Calculated properties

Crystal, Case, Theory, Remark, Result
bilayer van der Waals heterostructure of MgCl2 on ZrS2 in the antiparallel AbC BaC configuration, "stacking sequence read from the bottom up, capital letters denote anions, lattice-matched by strain", HSE06-D3(BJ) on r²SCAN+rVV10 geometries, "not checked against measurements; sensitive to the layer spacing, which this method didn't relax", relative stacking energy (AbC AcB set to zero) 9.35 meV per unit cell
the reaction Ru(CH2CHCHCH2)(PhEt)* → Ru(PhEt)* + CH2CHCHCH2* on Ru(10-15) precovered with 5.9 NH per nm², "1.69 nm² cell, PhEt: ethylbenzene", optB88-vdW//rev-vdW-DF2, "the same calculation in rev-vdW-DF2 missed its lab check on clean surfaces' barriers; the layer rearranges into a higher form than its reference, and a lower one may exist; the search may have missed a lower arrangement of the layer", energy barrier for the surface reaction from the adsorbed initial state 0.47 eV; apparent activation energy relative to the gas-phase reactant -2.49 eV
bare AlN(10-10), "ordered monolayer of the phosphonic acid C4H11O3P (R-PO(OH)2 → RPO3H* + H*, R = butyl, H* on a surface anion), 4.32 molecules per nm², 2 per cell", r²SCAN+rVV10 on rev-vdW-DF2 geometries, "this kind of calculation missed its lab check; such changes were mostly too negative; protons moved, so the layer isn't quite the equation's product; the molecules pull a cation off the surface, and may etch it", WF shift vs. uncoated substrate (flat-band vacuum-level step) -0.68 eV
gas-phase ion-pair formation e⁻ + TeCl(OtBu) → Te(OtBu)⁺ + Cl⁻ + e⁻, -, r²SCAN-D4//ωB97X-D3(BJ), not checked against measurements, 0 K thermochemical threshold energy 6.99 eV